First-principles data

CO2 on Si0.5Ge0.5(100)-(2×1):H, one H on every dimer atom, associative (non-dissociative) adsorption at 0.82 nm⁻² | r²SCAN+rVV10 (remark: one random arrangement of the alloy) | shortest nonbonded distance from adsorbate O to surface Ge: 3.50 Å | largest change in C-O bond length on adsorption: 0.002 Å